[r2SCAN meta-GGA] stannite-type SnHgCu2Te4, Ti at the Sn position, 1 in 4: cell parameter a = 6.240 Å, lattice constant c = 12.30 Å, mean dopant–neighbour distance over the 4 closest atoms = 2.650 Å, volumetric strain based on volume per atom = -1.182 %
[DFT (PBEsol)] Ti3TaNb, (110) film, about 10 Å thick (on the ordered crystal's own axes): cell parameter a = 6.454 Å, cell length b = 8.401 Å, mean nearest-neighbor separation = 2.689 Å, thickness d from the bottommost to the topmost atom = 8.522 Å
[r2SCAN meta-GGA] ZnPt3Sr2Ge4 in C222: cell parameter a = 6.221 Å, cell length b = 6.225 Å, lattice constant c = 10.20 Å
[r2SCAN meta-GGA] Cs2TlRhCl6 in Fm-3m, Te substituting for Cl, 1 in 24: cell parameter a = 10.76 Å, average nearest-neighbor distance at the doped site = 2.532 Å, volumetric strain based on volume per atom = 1.682 %
[r2SCAN meta-GGA] Al5GaP4As2 in Cm: cell parameter a = 14.52 Å, cell length b = 3.908 Å, lattice constant c = 9.328 Å, β angle of the conventional unit cell = 105.8 °
[r2SCAN meta-GGA] Y4AsP2 in P21/m, Ta at the Y position (next to 4 P), 1 in 16: cell parameter a = 3.925 Å, cell length b = 13.33 Å, lattice constant c = 6.759 Å, mean dopant–neighbour distance over the 4 closest atoms = 2.584 Å, volumetric strain based on volume per atom = -2.038 %
[r2SCAN meta-GGA] CsMg4PAs2 in P4/mmm, Sn substituting for P, 1 in 4: cell parameter a = 4.475 Å, lattice constant c = 10.79 Å, mean dopant–neighbour distance over the 8 closest atoms = 2.863 Å, volumetric strain based on volume per atom = 2.490 %
[r2SCAN meta-GGA] MoW12Ta3 in C2/m, Bi at the W position (site 5 of 6), 1 in 36: cell parameter a = 7.828 Å, cell length b = 4.521 Å, lattice constant c = 15.01 Å, mean dopant–neighbour distance over the 8 closest atoms = 2.857 Å, volumetric strain based on volume per atom = 0.971 %
[r2SCAN meta-GGA] wurtzite CdTe in P63mc, Fe substituting for Cd, 1 in 18: cell parameter a = 4.613 Å, lattice constant c = 7.568 Å, mean dopant–neighbour distance over the 4 closest atoms = 2.667 Å, volumetric strain based on volume per atom = -1.175 %
[r2SCAN meta-GGA] ordered In0.8Al0.2N in R3m, Se at the N position (site 5 of 5), 1 in 15: cell parameter a = 3.498 Å, lattice constant c = 43.44 Å, mean dopant–neighbour distance over the 4 closest atoms = 2.572 Å, volumetric strain based on volume per atom = 5.239 %
[r2SCAN meta-GGA] FrKAg2Te2 in P-3m1, Bi substituting for Te, 1 in 8: cell parameter a = 4.813 Å, lattice constant c = 10.71 Å, mean dopant–neighbour distance over the 3 closest atoms = 2.795 Å, volumetric strain based on volume per atom = 1.164 %
[r2SCAN meta-GGA] Au3Cu4InSn8 in P3m1: cell parameter a = 4.211 Å, lattice constant c = 22.64 Å
[r2SCAN meta-GGA] GaZn8Ni6 in R-3: cell parameter a = 6.922 Å, lattice constant c = 14.57 Å, ρ = 7.787 g/cc, mean nearest-neighbor separation = 2.401 Å, shortest interatomic contact = 2.381 Å
[HSE06 hybrid DFT] Nb2AlLuO8 in P1, Ti at the Nb position (6-fold site), 1 in 6: cell parameter a = 3.833 Å, cell length b = 6.669 Å, lattice constant c = 6.736 Å, mean dopant–neighbour distance over the 6 closest atoms = 2.008 Å, volumetric strain based on volume per atom = -0.623 %
[r2SCAN meta-GGA] Ti2Ag in I4/mmm, In substituting for Ti, 1 in 18: cell parameter a = 2.941 Å, lattice constant c = 11.95 Å, mean dopant–neighbour distance over the 12 closest atoms = 2.914 Å, volumetric strain based on volume per atom = 0.816 %
[r2SCAN meta-GGA] vysotskite (PdS), Sb at the Pd position (site 2 of 3), 1 in 16: cell parameter a = 6.554 Å, lattice constant c = 6.653 Å, mean dopant–neighbour distance over the 4 closest atoms = 2.622 Å, volumetric strain based on volume per atom = 2.769 %
[r2SCAN meta-GGA] AlCu2Co2 in R-3m, Ga at the Al position, 1 in 7 (remark: doubtful: the cells may be in different spin or electronic states, so their differences needn't come from the stated change): cell parameter a = 2.577 Å, lattice constant c = 30.57 Å, mean dopant–neighbour distance over the 12 closest atoms = 2.542 Å, volumetric strain based on volume per atom = 4.047 %
[r2SCAN meta-GGA] Sc4CdGa11 in P4/mmm, middle pair: cell parameter a = 8.215 Å, lattice constant c = 8.169 Å, shortest Cd···Cd pair distance d_min = 4.084 Å
[HSE06 hybrid DFT] InGa3Se4Te2 in Cm, S substituting for Te (next to 3 Ga), 25% S: cell parameter a = 13.23 Å, cell length b = 4.004 Å, lattice constant c = 11.83 Å, mean dopant–neighbour distance over the 3 closest atoms = 2.364 Å, volumetric strain based on volume per atom = -3.059 %
[r2SCAN meta-GGA] Hf4In2ScN7 in C2/m: cell parameter a = 14.09 Å, cell length b = 3.215 Å, lattice constant c = 7.935 Å
[r2SCAN+D3(BJ)] 2H-NbSe2 in P63/mmc, Te at the Se position, 1 in 16: cell parameter a = 3.479 Å, lattice constant c = 12.94 Å, mean dopant–neighbour distance over the 3 closest atoms = 2.810 Å, volumetric strain based on volume per atom = 1.608 %
[r2SCAN meta-GGA] WNiO4 in P21/c: cell parameter a = 5.514 Å, cell length b = 4.679 Å, lattice constant c = 5.545 Å, ρ = 7.820 g/cc, mean nearest-neighbor separation = 1.912 Å, β angle of the conventional unit cell = 114.5 °
[r2SCAN meta-GGA] Cu2Pt7 in P-31m: cell parameter a = 4.738 Å, lattice constant c = 6.747 Å
[r2SCAN meta-GGA] Al3Cr2 in P4132: cell parameter a = 6.464 Å, ρ = 4.548 g/cc, mean nearest-neighbor separation = 2.557 Å, shortest interatomic contact = 2.401 Å